Q: What does r2SCAN meta-GGA give for rhombohedral Ti₃SnO₈ [R3̄] (remark: doubtful: it includes the strain energy of another functional's geometry)?
A: The excess enthalpy over a mechanical mixture of Pa3̄ SnO₂ and Pa3̄ TiO₂ is 4.800 meV atom⁻¹.

Task: estimate the HSE03 result for TiSn3O8 [R-3] (remark: doubtful: it includes the strain energy of another functional's geometry).
Answer: excess enthalpy over a mechanical mixture of Pa3̄ SnO₂ and Pa3̄ TiO₂ 5.235 meV atom⁻¹